DFT results

r2SCAN gives the (10-10) surface plane of chromium aluminum carbide MAX phase (outermost layer Al (out of Cr$_{2}$Al), subsurface 2 Cr (out of Cr$_{2}$Al), 2 C, Cr$_{2}$Al, Cr$_{2}$Al and 2 C) a local magnetic moment of the topmost Cr atoms of 2.01 μ_B.
r2SCAN gives the (011) surface of CaRuZn (Imma) (ending in Zn over Ca) a work function Φ of 3.42 eV.
r2SCAN+rVV10 gives a random alloy of Mg0.5Zn0.5Te (P63mc) a cell volume per atom of 30.7 Å^3/atom.
r2SCAN with HSE06 band edges gives a vacant S site (Va$_\text{S}$) in Cu$_{2}$ZnSiSe$_{2}$S$_{2}$ (C2, monoclinic) (remark: further charges may be stable) a full width at half maximum of the emission band at 300 K for hole capture at charge -1 of 0.26 eV.
r2SCAN with HSE06 band edges predicts that substitutional S on the O site (S$_\text{O}$) in aragonite-type strontium carbonate (4c position, (x, y, z) = (0.1, 0.25, 0.59)) (remark: further charges may be stable) has a number of unpaired electrons (q = +1) of 1 and a number of unpaired electrons (q = 0) of 0.00.
r2SCAN+rVV10 with HSE06 band edges predicts that substitutional O on the P site (O$_\text{P}$) in Ba$_{3}$Sn$_{2}$P$_{4}$ (P2$_{1}$/c, monoclinic) (Wyck. 4e, frac. coords [0.07, 0.68, 0.2]) (remark: further charges may be stable) has a transition level ε(+/-) measured from the VBM of 0.85 eV and a transition level ε(+/-) measured down from the CBM of 0.49 eV.
HSE06 predicts that the (100) surface of CoSi3P3 (P21) (ending in half a plane of Si over 2 P, Si and Si, from the bulk band edges) has an ionization energy of 5.72 eV.
r2SCAN with HSE06 band edges gives substitutional Al on the C site (Al$_\text{C}$) in 8H-silicon carbide (Wyckoff position 2b at (1/3, 2/3, 0.22)) (remark: further charges may be stable) a transition level ε(0/-) measured from the VBM of 1.96 eV and a transition level ε(0/-) measured down from the CBM of 0.69 eV. As measured, SiC (phase not stated) has a defect level above the valence band of 0.25 eV (for Al, acceptor) and a defect level above the valence band of 260 meV (for Al, acceptor).
r2SCAN+rVV10 gives HfVTe$_{4}$ (P2/m, monoclinic) a DOS at E$_{F}$ with SOC of 0.34 per eV per atom.
r2SCAN gives the (010) surface plane of thortveitite-type indium germanate (C2/m, monoclinic) (outermost layer In, subsurface 2 O) an E$_{SS}$ − E$_{V}$ (filled surface states) of 0.40 eV and an azimuthally averaged tensile surface stress of 1.1 N/m.
r2SCAN with HSE06 band edges gives Nd vacancy in NaNdTiO4 (P4/nmm) (in the growth that favours it most) (remark: The perfect crystal gains by a distortion that a defect or a carrier set off in another calculation, so it is probably unstable at 0 K, and these numbers are for the undistorted form) a ΔE$_{f}$(q = +3) with the Fermi energy at the VBM of 4.09 eV, a ΔE$_{f}$(q = +2) with the Fermi energy at the VBM of 4.22 eV, a ΔE$_{f}$(q = 0) with the Fermi energy at the VBM of 5.29 eV, a ΔE$_{f}$(q = -2) with the Fermi energy at the VBM of 8.76 eV and a ΔE$_{f}$(q = -3) with the Fermi energy at the VBM of 9.19 eV.
HSE06 predicts that the P-H pair (P$_\text{Si}$–H$_\text{i}$) in sinoite (disilicon dinitride oxide) has an E$_{b}$ (positive means attraction) for E$_{F}$ = E$_{v}$ + E$_{g}$/2 of 0.42 eV and an E$_{b}$ (positive means attraction) for neutral pair from neutral constituents of 3.63 eV.
r2SCAN+rVV10 gives Cu$_{2}$MoSe$_{4}$ (P-42m, tetragonal) a monolayer electron affinity χ of 4.36 eV, a layer thickness between outermost atomic planes of 2.81 Å, a relaxation strain of the exfoliated layer of 0.0 %, a bulk interlayer spacing of 5.48 Å and a closest interlayer contact distance of 3.78 Å.
HSE06 gives a random alloy of Ti0.925Ce0.075O2 (Pbca) a conduction band edge near k = (0.32, 0.04, 0) relative to the VBM of 4.06 eV, a conduction band edge near k = (0.47, 0.05, 0) relative to the VBM of 4.08 eV and a conduction band edge near k = (0.44, 0.46, 0) relative to the VBM of 4.08 eV.
HSE06 predicts that the Si-Si pair (Si$_\text{Hf}$–Si$_\text{Hf}$) in HZO (Pc, monoclinic) (compositionally ordered alloy) has an E$_{b}$ (positive means attraction) for E$_{F}$ = E$_{v}$ + E$_{g}$/2 of 0.84 eV and an E$_{b}$ (positive means attraction) for neutral pair from neutral constituents of 0.84 eV.
r2SCAN+rVV10 gives the (100) surface plane of LaSbTe (P4/nmm, tetragonal) (outermost layer a half-occupied layer of LaSbTe, subsurface LaSbTe) a work function Φ of 4.06 eV.
r2SCAN+rVV10 with HSE06 band edges predicts that substitutional N on the Se site (N$_\text{Se}$) in tungsten sulfoselenide (P-6m2, hexagonal) (growth conditions most conducive to defect formation) has a ΔE$_{f}$(q = 0) with the Fermi energy at the VBM of 1.28 eV and a ΔE$_{f}$(q = -1) with the Fermi energy at the VBM of 1.76 eV.
r2SCAN predicts that the (001) surface plane of Ba$_{3}$Er$_{2}$Cu$_{2}$PtO$_{10}$ (C2/m, monoclinic) (outermost layer a half-occupied layer of O, subsurface BaO, from the bulk band edges) (remark: 4f levels left out) has an ionization energy of 5.08 eV.
r2SCAN gives the (100) surface plane of L12 ThIn$_{3}$ (outermost layer ThIn, subsurface 2 In) a work function Φ of 3.33 eV.
r2SCAN gives the (111) surface plane of cubic Pb$_{2}$MgTeO$_{6}$ (outermost layer a half-occupied layer of Mg, subsurface PbO$_{3}$) a vertical relaxation of surface magnesium (negative towards the centre of the slab) of -0.60 Å.
HSE06 gives the S-vacancy pair (S$_\text{P}$–Va$_\text{P}$) in zinc-blende indium phosphide (remark: the host may rearrange around S_P–v_P(0)) a metastable transition level ε(+/0) measured from the VBM of 0.68 eV and a metastable transition level ε(+/0) measured down from the CBM of 0.68 eV.
r2SCAN+rVV10 gives the (30-1) surface plane of LaY$_{3}$Se$_{6}$ (P2$_{1}$/m, monoclinic) (outermost layer Se, subsurface 2 Se, from the bulk band edges) an electron affinity (EA) of 4.91 eV.
HSE06 predicts that interstitial H (H$_\text{i}$) in Mg$_{3}$CdTe$_{4}$ (P-4m2, tetragonal) has a transition level ε(+/-) measured from the VBM of 1.39 eV and a transition level ε(+/-) measured down from the CBM of 1.38 eV.
r2SCAN+rVV10 with HSE06 band edges predicts that substitutional Sr on the K site (Sr$_\text{K}$) in potassium hexaiodotellurate (P2$_{1}$/c, monoclinic) (remark: further charges may be stable) has a zero-phonon line for hole capture in charge state 0 of 1.39 eV, a relaxation energy E$_{rel}$ (hole capture, initial charge 0) of 0.66 eV, a mean phonon energy ħω for hole capture at q = 0 of 9 meV, a lower bound on the Huang–Rhys factor S for hole capture in charge state 0 of 70.3, a classical NMP hole-capture barrier (initial charge state 0) of 0.20 eV and a PL peak position for radiative hole capture by the 0 charge state of 0.72 eV.